Calculated properties

| Crystal | Symmetry | Functional | Average DOS within approximately ±0.2 eV of the Fermi level [states/eV per atom] | Spin polarization P close to the Fermi level [%] | Highest spin moment of any atom [μ_B] |
|---|---|---|---|---|---|
| Au5 Mn1 | Cmmm | HISS | 0.255 | -12.62 | 4.681 |